crystal & space group & case & functional & remark & result \\
\hline
short-circuited thin-film capacitor of (001)-oriented P4mm PbTiO₃ contacted by the RuO₂ planes of two SrRuO₃(001) electrodes & - & monodomain ferroelectric of 17 cation planes with PbO terminations, biaxially strained by -1%, cubic-perovskite-type SrRuO₃ epitaxially strained to it, atomically sharp interfaces & TASK on r2SCAN+rVV10 geometries & not checked against measurements; sensitive to spin; carriers spilled into the film in r2SCAN+rVV10, so barriers and fields reflect a pinned band edge, not the interface & internal electric field along the film normal (positive along the polarization) -5.2 MV/cm \\
amorphous In-Ga-Zn oxide (In:Ga:Zn = 3:1:1) & - & In atom (bonded to 6 O; 3.97 Å from the defect) at interstitial H (charge +1; as a hydroxyl; nearest metals In at 2.5 Å, Zn at 2.6 Å, In at 2.8 Å, In at 2.8 Å and Zn at 2.8 Å) & HSE06 on r2SCAN geometries & such values missed their lab check, which had only other elements; a learned potential made the glass; includes a lasting rearrangement of the glass & ¹¹⁵In C_Q -183 MHz \\
amorphous In-Ga-O with In:Ga = 1:1 & - & Ga atom (bonded to 5 O; 3.61 Å from the defect) at an O vacancy holding two H (charge 0; as two H on metals; the missing O was bonded to 1 In and 2 Ga; nearest metals Ga at 1.8 Å, In at 2.1 Å, Ga at 2.9 Å, Ga at 3.0 Å and Ga at 3.3 Å) & HSE06 on r2SCAN geometries & such values missed their lab check; a learned potential made the glass; includes a lasting rearrangement of the glass & ⁷¹Ga C_Q -10.4 MHz \\
quartz (silicon(IV) oxide) & #154 & C–Ga complex (C_O–Ga_Si), q = 0, S = 1/2, approximately C1 symmetry & HSE06 hybrid DFT & - & total spin population on the C atoms 0.76 electrons; total spin population on the Ga atoms 0.01 electrons; total spin population on the O atoms 0.19 electrons; total spin population on the Si atoms 0.04 electrons \\
loss of one H atom from adsorbed (CH₃)₃CN to the W(110) surface, leaving CH₃C(CH₂)(CH₃)N* and H* & - & - & rev-vdW-DF2 & not checked against measurements & reaction energy E_rxn, non-interacting separate adsorbates -0.32 eV \\
Pca2₁ HfO₂ & - & (111) film with εxx = εyy = +2% in the film plane, monodomain, index 1 for the long axis, index 3 for the polarization direction relative to fluorite & DFT-LDA & not checked against measurements & elastic tensor component C44 90 GPa; elastic tensor component C55 85 GPa; elastic tensor component C66 128 GPa \\
bare Mo(110) slab & - & reaction Mo(CO)6 → Mo(CO)5* + CO* at a full inhibitor layer of HCOOH (bound by HCOOH → CHO2* + ½ H2; 7.2 per nm²), less one molecule per cell,, 1.54 nm² slab cell, gas phase at 10 Pa & transition-state theory on rev-vdW-DF2//r2SCAN+rVV10 & not checked against measurements; from a constrained structure, not a true saddle; the inhibitors move aside, over an unknown barrier; the top may be a constrained point on the way into the layer; with estimated vibrations & lg(r_net / s⁻¹) per site, competing pathways excluded, T = 150 °C -17.1; lg(r_net / s⁻¹) per site, competing pathways excluded, T = 250 °C -14.3; lg(r_net / s⁻¹) per site, competing pathways excluded, T = 350 °C -12.3 \\
CHNH(a) → HCN(a) + H(a) on Al₃Sc(111)-Al/Sc & - & - & rev-vdW-DF2 & this method missed its lab check & barrier height from the adsorbed reactant to the transition state 1.20 eV \\
gallium monophosphide & - & gallium–phosphorus divacancy (V_Ga–V_P), charge -1, spin 1/2, about Cs symmetry, nucleus: Ga with 4 P at 2.36 to 2.38 Å, 3.75 Å from the atom with the most spin, mean of 2 alike & HSE06 hybrid DFT & this charge is never the stable one; the isotropic part lacks core polarization & ⁶⁹Ga A-tensor eigenvalue of least magnitude 41.3 MHz; ⁶⁹Ga A-tensor eigenvalue of intermediate magnitude 42.3 MHz; principal value of A(⁶⁹Ga) with the greatest magnitude 50.1 MHz \\
one added water molecule (whole or as two hydroxyls) in amorphous Ga-Zn oxide (Ga:Zn = 2:1) & - & at a site beside a void where it rests at charge 0 as a whole molecule, with O bonded to Zn at 2.14 Å & HSE06 hybrid DFT & a learned potential made the glass; not checked against measurements, and a related check on crystals missed; one site in one model; includes a lasting rearrangement of the glass & energy change on splitting the molecule into two hydroxyl groups -0.01 eV \\
monoclinic zirconium(IV) oxide & - & substitutional Al on the Zr site, q = -1 & HSE06 hybrid DFT & - & distance between Al and its nearest O neighbour 1.86 Å; Al–O stretching force constant for the nearest O atom 4.9 eV/Å²; interatomic distance r_Al–O (2nd nearest O) 1.93 Å; bond-stretching force constant between aluminum and its 2nd closest oxygen atom 2.4 eV/Å²; distance between Al and its 3rd closest O neighbor 1.97 Å; Al–O stretching force constant for the 3rd nearest O atom 0.3 eV/Å² \\
the aqueous conversion of [La(OH)(H2O)7]²⁺ (dodecahedral, singlet) to [La(OH)(H2O)5]²⁺ (octahedral, singlet) & - & balanced by liquid water & ωB97M-V/SMD//B3LYP-D4 with no outer waters & not checked against measurements & standard-state Gibbs free energy change (25 °C) 10.3 kJ mol⁻¹ \\